Task: estimate the DFT (PBEsol) result for AgSn₅ (Cmmm).
Answer: density of states within about 0.2 eV of the Fermi energy 0.502 states/eV per atom, arithmetic mean of the Voigt and Reuss shear moduli 6.76 GPa, E_VRH 19.53 GPa, Poisson's ratio from the Hill-averaged bulk and shear moduli 0.444, speed of sound (longitudinal, polycrystalline) 2.927 km/s and speed of sound (shear waves, polycrystal) 0.928 km/s

Q: What does WC give for rhombohedral antimony (ε_biax = -3% in the (101̄0) plane)?
A: The density of states within about 0.2 eV of the Fermi energy is 0.090 states/eV per atom.

Task: estimate the revTPSS result for Rh₃Al₅ (Cmm2) (using the Ag₃Al₅ cell parameters).
Answer: density of states within about 0.2 eV of the Fermi energy 0.506 states/eV per atom

Task: estimate the DFT-LDA result for Sc₂Ru₃Pt (R3̄m).
Answer: density of states within about 0.2 eV of the Fermi energy 0.766 states/eV per atom

Task: estimate the DFT (PBEsol) result for AlScIrPt (F4̄3m).
Answer: density of states within about 0.2 eV of the Fermi energy 0.587 states/eV per atom, Fermi-surface average of vF 5.116 10⁵ m/s, intraband plasma frequency ωp (isotropic average) 5.753 eV and direction-averaged ρλ 9.322 10⁻¹⁶ Ω m²

Q: What does DFT (PBEsol) give for NbSi (Cmcm)?
A: The density of states within about 0.2 eV of the Fermi energy is 0.555 states/eV per atom, the Fermi-surface average of vF is 5.064 10⁵ m/s, the arithmetic mean of the Voigt and Reuss shear moduli is 103.2 GPa, the E_VRH is 263.9 GPa, the Poisson's ratio from the Hill-averaged bulk and shear moduli is 0.278 and the speed of sound (longitudinal, polycrystalline) is 7.105 km/s.

Task: estimate the DFT (PBEsol) result for BaMg₂Pt (R3m).
Answer: density of states within about 0.2 eV of the Fermi energy 0.616 states/eV per atom, Fermi-surface average of vF 4.459 10⁵ m/s, arithmetic mean of the Voigt and Reuss shear moduli 11.80 GPa, E_VRH 32.12 GPa, elastic stiffness coefficient c11 70.57 GPa and elastic stiffness coefficient c12 43.85 GPa

Q: What does optB88-vdW give for Mo₂S₂SeTe (P3m1)?
A: The density of states within about 0.2 eV of the Fermi energy is 0.392 states/eV per atom.

Task: estimate the HSE06 hybrid DFT result for HfCu₂Al (P6₃/mmc) (using the TiCu₂Al cell parameters).
Answer: density of states within about 0.2 eV of the Fermi energy 0.203 states/eV per atom

Q: What does r2SCAN meta-GGA give for Y2Co2RhGe (C2/m)?
A: The density of states within about 0.2 eV of the Fermi energy is 0.816 states/eV per atom.

Task: estimate the r2SCAN meta-GGA result for MnFe₂Co₃ (P4/mmm) (ε_biax = +1.2% in the (110) plane).
Answer: density of states within about 0.2 eV of the Fermi energy 0.209 states/eV per atom, spin polarization near the Fermi level 38.85 %, highest spin magnetic moment among all atomic sites 3.415 μB, energy relative to the unstrained structure 4.323 meV/atom and mean in-plane normal stress in the tension-positive convention 4.890 GPa

Task: estimate the AM05 result for RhAl₄ (R3̄m).
Answer: density of states within about 0.2 eV of the Fermi energy 0.501 states/eV per atom